Simulation summary

Mn6RuPtN2 in P4/mmm by MACE-MPA-0 (machine-learned potential) -> lowest zone-center optical phonon frequency (negative if imaginary) 89.53 cm^-1
orthorhombic AgZr2 in Cmmm by LDA (remark: doubtful: it includes the strain energy of another functional's geometry) -> energy relative to the I4/mmm ordering 134.7 meV per atom
tetragonal Hf2Ir3Pt3B2 in P4mm by LDA (remark: doubtful: it includes the strain energy of another functional's geometry) -> formation energy -0.57 eV per atom
tetragonal WRu2Al in P4/mmm by SevenNet-l3i5 (machine-learned potential) (remark: doubtful: it relaxed to a cell whose proportions differ from the given one's by over 8%) -> lowest zone-center optical phonon frequency (negative if imaginary) -93.46 cm^-1
rhombohedral PbCdSSe in R3m, (0001)-plane biaxial strain: -1.5% by r²SCAN+rVV10 -> length of lattice vector a 3.957 Å, c 21.19 Å, density 7.463 g cm⁻³, average nearest-neighbor distance 2.812 Å, shortest bond length from Pb to its first coordination sphere 3.012 Å, longest Pb bond length in the first coordination shell 3.014 Å
monoclinic CuIn2Sn2 in C2/c, (100)-plane biaxial strain: +1% by GGA-PBEsol -> average volume per atom 23.2 Å³/atom
cubic Gd6Pt13Ga4 in Im-3m by PBE+U -> total magnetic moment per atom 1.87 μB per atom
CrCl3, sheet, +1% biaxial strain in its plane by LDA -> maximum spin magnetic moment on a single atom 2.656 Bohr magnetons, strain energy per atom 0.702 meV per atom, average in-plane stress σ2D (+ tensile, − compressive) 0.520 N/m